When an O atom (neighbours Ga at 1.87 Å (which has 4 O), In at 2.07 Å (5 O), In at 2.14 Å (5 O); 2.31 Å from the defect) at an O vacancy holding one H (charge +1; as H on metal; the missing O was bonded to 2 In and 1 Ga; nearest metals Ga at 1.9 Å, In at 2.1 Å, In at 2.5 Å, Ga at 3.5 Å and In at 3.5 Å) in a-InGaZnO4 (cooling rate 270 K/ps) is calculated with DFT-r2SCAN (remark: not checked against measurements; a learned potential made the glass; without the cell's charged background, about 0.2 eV higher per unit of positive charge; with the core hole its sign may differ), the ΔEB(O 1s, initial state) with respect to the pristine-film O average is 0.58 eV and the initial-state oxygen 1s core-electron binding energy minus that of the same atom without the defect is 0.37 eV.